Calculated properties

When the V_O-Ca_Hf associate in monoclinic HfO2 in P2_1/c, #14 is calculated with r2SCAN meta-GGA (remark: the host may rearrange around Ca_Hf–v_O(+2); a lower state of Ca_Hf–v_O(+2) may be missing; the host may rearrange around Ca_Hf(0)), the pair binding energy ((Ca_Hf–V_O)²⁺ from Ca_Hf⁰ + V_O²⁺, positive = bound) is 0.87 eV.